Simulation summary

- reaction MoO2Cl2(g) + 4 CH3OH(g) → Mo(s) + 4 CO(g) + 5 H2(g) + 2 HCl(g) + 2 H2O(g): rev-vdW-DF2 (remark: this method missed its lab check, putting depositions too far uphill) electronic contribution to the reaction energy 6.82 eV, ΔG at 200 °C with each gas at 1 bar 0.54 eV, ΔG at 300 °C with each gas at 1 bar -0.47 eV, ΔG at 400 °C with each gas at 1 bar -1.50 eV
- reaction Ni(iPr-dad)2(g) + 42/5 chd(g) → Ni(s) + 42/5 C6H6(g) + 6 C2H4(g) + 4 HCN(g) + 52/5 H2(g), chd: 1,3-cyclohexadiene, iPr-dad: 1,4-diisopropyl-1,4-diazabutadiene: RPBE//rev-vdW-DF2 (remark: this method missed its lab check, putting depositions too far uphill) electronic contribution to the reaction energy 5.65 eV, ΔG at 200 °C with each gas at 1 bar -10.25 eV, ΔG at 300 °C with each gas at 1 bar -12.95 eV, ΔG at 400 °C with each gas at 1 bar -15.68 eV
- reaction WF6(g) + 3 chd(g) → W(s) + 3 C6H6(g) + 6 HF(g), chd: 1,3-cyclohexadiene: optB88-vdW//rev-vdW-DF2 (remark: this method missed its lab check, putting depositions too far uphill) electronic contribution to the reaction energy 2.56 eV, ΔG at 200 °C with each gas at 1 bar -0.85 eV, ΔG at 300 °C with each gas at 1 bar -1.51 eV, ΔG at 400 °C with each gas at 1 bar -2.18 eV
- the reaction Ti(CH3)Cl3(g) + 2 SiH3N(CH3)2(g) → TiSi2(s) + 2 CH3NCH2(g) + 2 H2(g) + CH4(g) + 3 HCl(g): RPBE//rev-vdW-DF2 (remark: this method missed its lab check, putting depositions too far uphill) electronic contribution to the reaction energy 3.63 eV, ΔG at 200 °C with each gas at 1 bar 0.46 eV, ΔG at 300 °C with each gas at 1 bar -0.13 eV, ΔG at 400 °C with each gas at 1 bar -0.72 eV
- the reaction Pt(CH3)2(CO)2(g) + 1/3 H2(g) → Pt(s) + 1/3 C2H4(g) + 2 CO(g) + 4/3 CH4(g): r2SCAN+rVV10//rev-vdW-DF2 (remark: this method missed its lab check, putting depositions too far uphill) electronic contribution to the reaction energy 0.01 eV, ΔG at 200 °C with each gas at 1 bar -1.45 eV, ΔG at 300 °C with each gas at 1 bar -1.74 eV, ΔG at 400 °C with each gas at 1 bar -2.01 eV